| Compound | Symmetry | Case | Functional | Magnetic energy difference E_disordered − E_ordered [meV per spin] | Proportion of spin magnitude preserved under magnetic disorder [%] | Pressure change on spin disordering [GPa] |
|---|---|---|---|---|---|---|
| tetragonal GdTi₄Fe₅ | P4/mmm | transition: Curie | DFT (r2SCAN) | 88 | 94 | -1.4 |